With DFT (LDA), we obtain for a $\mathrm{H_{i}}$ (q = 0) center in Pb$_7$Se$_3$Te$_4$ [Cm, No. 8] (42-atom cell, chemical potentials of the pure elements) (remark: doubtful: it includes the strain energy of another functional's geometry) a formation energy E$_f$ of 1.09 eV.
Calculations on a $\mathrm{Ca_{Sr}}$ center (site 2 of 2) in BaSr$_2$Cu [R3m, No. 160] (1 out of 14) with DFT-PBEsol yield a D(E) averaged from about 0.4 eV below to about 0.4 eV above E$_F$ of 1.042 states/eV per atom.
With DFT (r2SCAN), we obtain for In$_5$Sn$_3$ [P4/mmm, No. 123] a D(E) averaged from about 0.4 eV below to about 0.4 eV above E$_F$ of 0.448 states/eV per atom.
With DFT (r2SCAN), we obtain for the (11$\bar{2}$0) MnFeNi$_2$ surface [R3m, No. 160] (6.1 Å thin film) (remark: doubtful) an E$_{surf}$ of 2.03 J m⁻².